perovskite-phase BaZrO3 with 1 aluminum and 1 tantalum co-substituted for zirconium in every 8 formula units, lowest arrangement found, stress-free, space group Pm-3m, pseudocubic axes a ≤ b ≤ c by PBEsol on r2SCAN+rVV10 geometries (remark: not checked against measurements) -> mean Born effective charge of Al along a 3.69 e, mean Born effective charge of Al along b 3.69 e, mean Born effective charge of Al along c 3.69 e, mean Born effective charge of Ta along a 7.46 e, mean Born effective charge of Ta along b 7.46 e, mean Born effective charge of Ta along c 7.46 e